Calculated properties

Crystal & Space group & Case & Functional & Remark & Result \\
\hline
monoclinic ordered SiS0.5Te1.5 & Cm, no. 8 & - & rVV10 & doubtful: the gap is so narrow that the bands may be inverted & harmonic mean of the directional hole effective masses 1.236 m₀ \\
rhombohedral intermetallic RuCuAl2 & R3m, no. 160 & - & PBEsol & doubtful & average electron speed at the Fermi level 4.741 10⁵ m/s \\
monoclinic Sb2 Sn2 Te5 & Cm, no. 8 & - & PBEsol & - & ΔHf -0.16 eV/atom \\
tetragonal intermetallic Hf4RhCu & P4/mmm, no. 123 & keeping the Hf4RhAu lattice & PBEsol & - & DOS near EF (about ±0.2 eV) 0.602 states/eV per atom; Drude plasma energy ħω_p averaged over directions 3.675 eV; Drude plasma frequency for light polarized in the basal plane 4.075 eV; Drude plasma frequency for light polarized along c 2.701 eV; direction-averaged ρλ 15.77 10⁻¹⁶ Ω m²; in-plane ρλ product 12.75 10⁻¹⁶ Ω m² \\